Calculated properties

| Crystal | Case | Method | Remark | Co 2p3/2 core-level binding energy (CLBE, Fermi-level reference, aligned to one measured peak) [eV] |
|---|---|---|---|---|
| clean CoSi₂(111) surface with Si–Co–Si trilayer termination | surface Co atom (bonded to 7 Si, and to W of the adsorbate; 0.4 Å below the adsorbate-free surface's top heavy atom) beside intact adsorbed WCl5, θ = 0.91 nm⁻² | r2SCAN ΔSCF on r2SCAN+rVV10 geometries | its lab check passed, but had no case like this; may be in another magnetic state; its calibration, in a metal, may not carry over; at best metastable, as a reacted form is lower | 778.49 |
| bare Co(0001) | surface Co atom (bonded to 9 Co, and to C and O of the adsorbate; 0.1 Å above the adsorbate-free surface's top heavy atom) beside intact adsorbed acetone, coverage 1.19 per nm² | RPBE ΔSCF on r2SCAN+rVV10 geometries | its calibration, in a metal, may not carry over; about the mean of a spin-split line | 778.28 |